Computed values

Q: What does scalar-relativistic ωB97M-V give for the Al–Ge pair (neutral atoms, isolated) (state: lowest found, energy reference: free atoms) (remark: not checked against measurements)?
A: The energy relative to the separated atoms at R = 0.5 Å is 828.9 eV, the energy relative to the separated atoms at R = 0.6 Å is 485.8 eV, the energy relative to the separated atoms at R = 0.7 Å is 281.9 eV, the energy relative to the separated atoms at R = 0.8 Å is 166.4 eV, the energy relative to the separated atoms at R = 0.9 Å is 102.5 eV and the energy relative to the separated atoms at R = 1 Å is 66.04 eV.

Task: estimate the scalar-relativistic ωB97M-V result for an isolated pair of neutral F and La atoms (lowest electronic state found, relative to the separate atoms) (remark: not checked against measurements).
Answer: energy relative to the separated atoms at R = 0.2 Å 9013.0 eV, energy relative to the separated atoms at R = 0.25 Å 5536.0 eV, energy relative to the separated atoms at R = 0.3 Å 3662.0 eV, energy relative to the separated atoms at R = 0.4 Å 1800.3 eV, energy relative to the separated atoms at R = 0.45 Å 1294.5 eV and energy relative to the separated atoms at R = 0.5 Å 950.5 eV

Q: What does scalar-relativistic MP2 give for the isolated neutral Kr–Kr diatomic system (state: lowest found, energy reference: free atoms) (remark: the same calculation in r2SCAN missed its lab check on noble gases' repulsion below 80 eV)?
A: The energy relative to the separated atoms at R = 1.2 Å is 90.08 eV, the energy relative to the separated atoms at R = 1.3 Å is 64.28 eV, the energy relative to the separated atoms at R = 1.4 Å is 47.33 eV, the energy relative to the separated atoms at R = 1.5 Å is 35.89 eV, the energy relative to the separated atoms at R = 1.6 Å is 27.37 eV and the energy relative to the separated atoms at R = 1.8 Å is 15.40 eV.

Task: estimate the scalar-relativistic LDA result for the I–Re pair (neutral atoms, isolated) (state: lowest found, energy reference: free atoms) (remark: not checked against measurements; lacks spin-orbit coupling, which matters here).
Answer: energy relative to the separated atoms at R = 2 Å 0.294 eV, energy relative to the separated atoms at R = 2.2 Å -2.347 eV and energy relative to the separated atoms at R = 2.4 Å -3.088 eV

Task: estimate the scalar-relativistic Hartree-Fock result for the Sc–Hf pair (neutral atoms, isolated) (state: lowest found, energy reference: free atoms) (remark: not checked against measurements; lacks spin-orbit coupling, which matters here).
Answer: energy relative to the separated atoms at R = 1.6 Å 12.87 eV, energy relative to the separated atoms at R = 1.8 Å 6.222 eV, energy relative to the separated atoms at R = 2 Å 3.385 eV and energy relative to the separated atoms at R = 2.2 Å 1.762 eV

Q: What does scalar-relativistic LDA give for an isolated pair of neutral In and Os atoms (lowest electronic state found, relative to the separate atoms) (remark: not checked against measurements)?
A: The energy relative to the separated atoms at R = 0.4 Å is 8190.0 eV, the energy relative to the separated atoms at R = 0.45 Å is 5666.3 eV, the energy relative to the separated atoms at R = 0.5 Å is 4042.4 eV, the energy relative to the separated atoms at R = 0.6 Å is 2207.7 eV, the energy relative to the separated atoms at R = 0.7 Å is 1262.2 eV and the energy relative to the separated atoms at R = 0.8 Å is 738.0 eV.

Task: estimate the scalar-relativistic r2SCAN result for the K–Sb pair (neutral atoms, isolated) (state: lowest found, energy reference: free atoms) (remark: not checked against measurements).
Answer: energy relative to the separated atoms at R = 0.6 Å 1006.6 eV, energy relative to the separated atoms at R = 0.7 Å 596.2 eV, energy relative to the separated atoms at R = 0.8 Å 373.1 eV, energy relative to the separated atoms at R = 0.9 Å 246.2 eV, energy relative to the separated atoms at R = 1 Å 167.7 eV and energy relative to the separated atoms at R = 1.1 Å 115.6 eV

Task: estimate the scalar-relativistic LDA result for the Na–Tl pair (neutral atoms, isolated) (state: lowest found, energy reference: free atoms) (remark: not checked against measurements; lacks spin-orbit coupling, which matters here).
Answer: energy relative to the separated atoms at R = 1.5 Å 14.45 eV, energy relative to the separated atoms at R = 1.6 Å 9.884 eV, energy relative to the separated atoms at R = 1.8 Å 4.627 eV, energy relative to the separated atoms at R = 2 Å 1.953 eV, energy relative to the separated atoms at R = 2.2 Å 0.571 eV and energy relative to the separated atoms at R = 2.4 Å -0.192 eV

Task: estimate the scalar-relativistic PBE0 result for the Lu–Hf pair (neutral atoms, isolated) (state: lowest found, energy reference: free atoms) (remark: not checked against measurements).
Answer: energy relative to the separated atoms at R = 0.4 Å 9724.3 eV, energy relative to the separated atoms at R = 0.45 Å 6732.8 eV, energy relative to the separated atoms at R = 0.5 Å 4772.5 eV, energy relative to the separated atoms at R = 0.6 Å 2445.9 eV, energy relative to the separated atoms at R = 0.7 Å 1308.4 eV and energy relative to the separated atoms at R = 0.8 Å 736.7 eV

Task: estimate the scalar-relativistic PBE0 result for an isolated pair of neutral Fe and Re atoms (lowest electronic state found, relative to the separate atoms) (remark: not checked against measurements).
Answer: energy relative to the separated atoms at R = 0.3 Å 10653.5 eV, energy relative to the separated atoms at R = 0.35 Å 7053.3 eV, energy relative to the separated atoms at R = 0.4 Å 4765.9 eV, energy relative to the separated atoms at R = 0.45 Å 3318.6 eV, energy relative to the separated atoms at R = 0.5 Å 2376.5 eV and energy relative to the separated atoms at R = 0.6 Å 1279.3 eV

Task: estimate the scalar-relativistic Hartree-Fock result for an isolated pair of neutral Mg and Ar atoms (lowest electronic state found, relative to the separate atoms) (remark: not checked against measurements).
Answer: energy relative to the separated atoms at R = 0.9 Å 96.16 eV, energy relative to the separated atoms at R = 1 Å 69.26 eV, energy relative to the separated atoms at R = 1.1 Å 49.80 eV, energy relative to the separated atoms at R = 1.2 Å 35.14 eV, energy relative to the separated atoms at R = 1.3 Å 24.43 eV and energy relative to the separated atoms at R = 1.4 Å 16.92 eV

Q: What does scalar-relativistic LDA give for an isolated pair of neutral Hg and Pb atoms (lowest electronic state found, relative to the separate atoms) (remark: not checked against measurements)?
A: The energy relative to the separated atoms at R = 0.45 Å is 8428.0 eV, the energy relative to the separated atoms at R = 0.5 Å is 5891.1 eV, the energy relative to the separated atoms at R = 0.6 Å is 3135.1 eV, the energy relative to the separated atoms at R = 0.7 Å is 1790.9 eV, the energy relative to the separated atoms at R = 0.8 Å is 1062.4 eV and the energy relative to the separated atoms at R = 0.9 Å is 651.6 eV.

Q: What does scalar-relativistic PBE0 give for the Be–Sn pair (neutral atoms, isolated) (state: lowest found, energy reference: free atoms) (remark: not checked against measurements)?
A: The energy relative to the separated atoms at R = 0.9 Å is 64.92 eV, the energy relative to the separated atoms at R = 1 Å is 42.85 eV, the energy relative to the separated atoms at R = 1.1 Å is 29.05 eV, the energy relative to the separated atoms at R = 1.2 Å is 20.01 eV, the energy relative to the separated atoms at R = 1.3 Å is 13.83 eV and the energy relative to the separated atoms at R = 1.4 Å is 9.493 eV.

Q: What does scalar-relativistic PBE0 give for an isolated pair of neutral F and Sr atoms (lowest electronic state found, relative to the separate atoms) (remark: not checked against measurements)?
A: The energy relative to the separated atoms at R = 0.45 Å is 961.4 eV, the energy relative to the separated atoms at R = 0.5 Å is 718.6 eV, the energy relative to the separated atoms at R = 0.6 Å is 418.3 eV, the energy relative to the separated atoms at R = 0.7 Å is 243.3 eV, the energy relative to the separated atoms at R = 0.8 Å is 141.1 eV and the energy relative to the separated atoms at R = 0.9 Å is 82.81 eV.

Task: estimate the scalar-relativistic Hartree-Fock result for the He–Os pair (neutral atoms, isolated) (state: lowest found, energy reference: free atoms) (remark: not checked against measurements).
Answer: energy relative to the separated atoms at R = 0.1 Å 9338.6 eV, energy relative to the separated atoms at R = 0.125 Å 6376.6 eV, energy relative to the separated atoms at R = 0.15 Å 4549.1 eV, energy relative to the separated atoms at R = 0.2 Å 2517.2 eV, energy relative to the separated atoms at R = 0.25 Å 1530.2 eV and energy relative to the separated atoms at R = 0.3 Å 1002.5 eV

Q: What does scalar-relativistic PBE0 give for the Ar–W pair (neutral atoms, isolated) (state: lowest found, energy reference: free atoms) (remark: not checked against measurements; lacks spin-orbit coupling, which matters here)?
A: The energy relative to the separated atoms at R = 1.6 Å is 12.61 eV, the energy relative to the separated atoms at R = 1.8 Å is 5.754 eV, the energy relative to the separated atoms at R = 2 Å is 2.849 eV, the energy relative to the separated atoms at R = 2.2 Å is 1.567 eV, the energy relative to the separated atoms at R = 2.4 Å is 0.820 eV and the energy relative to the separated atoms at R = 2.6 Å is 0.447 eV.

Q: What does scalar-relativistic ωB97M-V give for the Si–Bi pair (neutral atoms, isolated) (state: lowest found, energy reference: free atoms) (remark: not checked against measurements)?
A: The energy relative to the separated atoms at R = 0.25 Å is 10799.4 eV, the energy relative to the separated atoms at R = 0.3 Å is 6952.0 eV, the energy relative to the separated atoms at R = 0.35 Å is 4707.7 eV, the energy relative to the separated atoms at R = 0.4 Å is 3295.6 eV, the energy relative to the separated atoms at R = 0.45 Å is 2357.6 eV and the energy relative to the separated atoms at R = 0.5 Å is 1722.9 eV.

Q: What does scalar-relativistic PBE0 give for the S–Pt pair (neutral atoms, isolated) (state: lowest found, energy reference: free atoms) (remark: not checked against measurements; lacks spin-orbit coupling, which matters here)?
A: The energy relative to the separated atoms at R = 1.6 Å is 1.611 eV, the energy relative to the separated atoms at R = 1.8 Å is -3.073 eV and the energy relative to the separated atoms at R = 2 Å is -4.218 eV.

Q: What does scalar-relativistic Hartree-Fock give for the I–Cs pair (neutral atoms, isolated) (state: lowest found, energy reference: free atoms) (remark: not checked against measurements)?
A: The energy relative to the separated atoms at R = 0.35 Å is 10364.1 eV, the energy relative to the separated atoms at R = 0.4 Å is 7243.2 eV, the energy relative to the separated atoms at R = 0.45 Å is 5200.6 eV, the energy relative to the separated atoms at R = 0.5 Å is 3828.3 eV, the energy relative to the separated atoms at R = 0.6 Å is 2130.9 eV and the energy relative to the separated atoms at R = 0.7 Å is 1297.4 eV.

Q: What does scalar-relativistic r2SCAN give for the Ge–Y pair (neutral atoms, isolated) (state: lowest found, energy reference: free atoms) (remark: not checked against measurements)?
A: The energy relative to the separated atoms at R = 0.3 Å is 8009.1 eV, the energy relative to the separated atoms at R = 0.35 Å is 5401.6 eV, the energy relative to the separated atoms at R = 0.4 Å is 3753.6 eV, the energy relative to the separated atoms at R = 0.45 Å is 2676.5 eV, the energy relative to the separated atoms at R = 0.5 Å is 1974.0 eV and the energy relative to the separated atoms at R = 0.6 Å is 1087.0 eV.

Q: What does scalar-relativistic Hartree-Fock give for the Ba–Au pair (neutral atoms, isolated) (state: lowest found, energy reference: free atoms) (remark: not checked against measurements)?
A: The energy relative to the separated atoms at R = 1.5 Å is 41.90 eV, the energy relative to the separated atoms at R = 1.6 Å is 27.97 eV, the energy relative to the separated atoms at R = 1.8 Å is 12.47 eV, the energy relative to the separated atoms at R = 2 Å is 5.380 eV, the energy relative to the separated atoms at R = 2.2 Å is 1.946 eV and the energy relative to the separated atoms at R = 2.4 Å is 0.169 eV.

Task: estimate the scalar-relativistic MP2 result for the Cl–Pt pair (neutral atoms, isolated) (state: lowest found, energy reference: free atoms) (remark: not checked against measurements; lacks spin-orbit coupling, which matters here).
Answer: energy relative to the separated atoms at R = 1.6 Å 3.292 eV, energy relative to the separated atoms at R = 1.8 Å -1.659 eV and energy relative to the separated atoms at R = 2 Å -3.126 eV

Q: What does scalar-relativistic r2SCAN give for the isolated neutral Ge–Ge diatomic system (state: lowest found, energy reference: free atoms) (remark: not checked against measurements)?
A: The energy relative to the separated atoms at R = 1.2 Å is 38.93 eV, the energy relative to the separated atoms at R = 1.3 Å is 24.09 eV, the energy relative to the separated atoms at R = 1.4 Å is 14.50 eV, the energy relative to the separated atoms at R = 1.5 Å is 8.231 eV, the energy relative to the separated atoms at R = 1.6 Å is 4.135 eV and the energy relative to the separated atoms at R = 1.8 Å is -0.199 eV.

Task: estimate the scalar-relativistic r2SCAN result for the As–Pb pair (neutral atoms, isolated) (state: lowest found, energy reference: free atoms) (remark: not checked against measurements; lacks spin-orbit coupling, which matters here).
Answer: energy relative to the separated atoms at R = 1.1 Å 144.2 eV, energy relative to the separated atoms at R = 1.2 Å 91.74 eV, energy relative to the separated atoms at R = 1.3 Å 58.85 eV, energy relative to the separated atoms at R = 1.4 Å 37.71 eV, energy relative to the separated atoms at R = 1.5 Å 23.83 eV and energy relative to the separated atoms at R = 1.6 Å 14.60 eV

Task: estimate the scalar-relativistic PBE0 result for an isolated pair of neutral P and In atoms (lowest electronic state found, relative to the separate atoms) (remark: not checked against measurements).
Answer: energy relative to the separated atoms at R = 0.6 Å 794.7 eV, energy relative to the separated atoms at R = 0.7 Å 486.8 eV, energy relative to the separated atoms at R = 0.8 Å 292.9 eV, energy relative to the separated atoms at R = 0.9 Å 178.2 eV, energy relative to the separated atoms at R = 1 Å 111.4 eV and energy relative to the separated atoms at R = 1.1 Å 71.68 eV

Q: What does scalar-relativistic Hartree-Fock give for the Zn–Ir pair (neutral atoms, isolated) (state: lowest found, energy reference: free atoms) (remark: not checked against measurements)?
A: The energy relative to the separated atoms at R = 0.8 Å is 455.7 eV and the energy relative to the separated atoms at R = 0.9 Å is 275.1 eV.

Q: What does scalar-relativistic r2SCAN give for the K–Hg pair (neutral atoms, isolated) (state: lowest found, energy reference: free atoms) (remark: not checked against measurements)?
A: The energy relative to the separated atoms at R = 0.7 Å is 700.7 eV, the energy relative to the separated atoms at R = 0.8 Å is 420.9 eV, the energy relative to the separated atoms at R = 0.9 Å is 261.9 eV, the energy relative to the separated atoms at R = 1 Å is 168.9 eV, the energy relative to the separated atoms at R = 1.1 Å is 112.0 eV and the energy relative to the separated atoms at R = 1.2 Å is 75.59 eV.

Task: estimate the scalar-relativistic r2SCAN result for an isolated pair of neutral Kr and Re atoms (lowest electronic state found, relative to the separate atoms) (remark: not checked against measurements; lacks spin-orbit coupling, which matters here).
Answer: energy relative to the separated atoms at R = 1.1 Å 144.3 eV, energy relative to the separated atoms at R = 1.2 Å 94.06 eV, energy relative to the separated atoms at R = 1.3 Å 62.37 eV, energy relative to the separated atoms at R = 1.4 Å 41.48 eV, energy relative to the separated atoms at R = 1.5 Å 27.73 eV and energy relative to the separated atoms at R = 1.6 Å 18.68 eV

Q: What does scalar-relativistic MP2 give for an isolated pair of neutral O and Os atoms (lowest electronic state found, relative to the separate atoms) (remark: not checked against measurements; lacks spin-orbit coupling, which matters here)?
A: The energy relative to the separated atoms at R = 1.4 Å is -4.009 eV and the energy relative to the separated atoms at R = 1.5 Å is -5.757 eV.

Task: estimate the scalar-relativistic CCSD(T) result for the O–W pair (neutral atoms, isolated) (state: lowest found, energy reference: free atoms) (remark: not checked against measurements).
Answer: energy relative to the separated atoms at R = 0.6 Å 469.6 eV and energy relative to the separated atoms at R = 0.7 Å 259.1 eV

Task: estimate the scalar-relativistic CCSD(T) result for the Fe–Rb pair (neutral atoms, isolated) (state: lowest found, energy reference: free atoms) (remark: not checked against measurements).
Answer: energy relative to the separated atoms at R = 1.4 Å 19.63 eV, energy relative to the separated atoms at R = 1.8 Å 4.294 eV, energy relative to the separated atoms at R = 2 Å 2.090 eV, energy relative to the separated atoms at R = 2.2 Å 1.018 eV, energy relative to the separated atoms at R = 2.4 Å 0.432 eV and energy relative to the separated atoms at R = 2.6 Å 0.097 eV

Task: estimate the scalar-relativistic ωB97M-V result for the Ag–La pair (neutral atoms, isolated) (state: lowest found, energy reference: free atoms) (remark: not checked against measurements).
Answer: energy relative to the separated atoms at R = 2.4 Å -0.528 eV